DFT results

With HSE12s, we obtain for the (100) surface of monoclinic W$_{5}$Ta [C2/m, #12] (9.5 Å thick film) a calculated band gap of 0.00 eV.
With r²SCAN, we obtain for Au substituting for Pt in MnPt2Sn4 [R-3m] (1 in 8) an average DOS within approximately ±0.4 eV of the Fermi level of 0.341 states/eV per atom, a spin polarization near E$_{F}$ of 2.14 %, a total spin moment per cell of 15.73 μB and a largest atomic spin magnetic moment of 4.077 μB.
With PBEsol, we obtain for monoclinic Au$_{5}$InSb$_{2}$ [P2$_{1}$/m, #11] a volume of 21.4 Å³ per atom.
With LDA, we obtain for the (100) surface of orthorhombic IrTiO$_{4}$ [Pmn2$_{1}$, #31] (9.2 Å thick film) a work function Φ of 5.44 eV.
Calculations on the (10$\bar{1}$0) surface of trigonal PdCoSb$_{2}$ [P$\bar{3}$m1, #164] (6.8 Å thick film) with r²SCAN+rVV10 yield a work function Φ of 4.71 eV.
Calculations on a (0001) film of Sc4Ir2Si (about 15 Å thick (on the ordered crystal's own axes), with Hf for the outermost Sc) with PBEsol yield an average DOS within approximately ±0.2 eV of the Fermi level of 0.704 states/eV per atom.
With PBEsol, we obtain for the (110) surface of tetragonal AlNi$_{2}$Mo [P4/mmm, #123] (7.6 Å thick film) an average DOS within approximately ±0.2 eV of the Fermi level of 0.808 states/eV per atom.
With LDA, we obtain for hexagonal PtRu$_{4}$ [P6$_{3}$/mmc, #194] an average DOS within approximately ±0.4 eV of the Fermi level of 0.900 states/eV per atom.
Calculations on trigonal AlCuW [P3$_{1}$12, #151] with PBEsol yield a volume of 14.1 Å³ per atom.
With HISS, we obtain for tetragonal Co$_{2}$SrSb$_{2}$ [I4/mmm, #139] a magnetization M of 0.70 μB/atom.
With MACE-MPA-0 (machine-learned potential), we obtain for orthorhombic Al$_{3}$Ni$_{2}$Ru$_{2}$Ti [Amm2, #38] a G$_{H}$ of 88.91 GPa, a polycrystalline Young's modulus (Hill) of 230.2 GPa and a VRH Poisson's ratio of 0.295.
Calculations on cubic Rb$_{3}$SF [Pm$\bar{3}$m, #221] with r²SCAN yield a G$_{H}$ of 13.00 GPa, a polycrystalline Young's modulus (Hill) of 33.07 GPa, an elastic modulus C$_{11}$ of 56.16 GPa, an elastic modulus C$_{12}$ of 8.14 GPa, an elastic modulus C$_{44}$ of 8.40 GPa and a VRH Poisson's ratio of 0.272.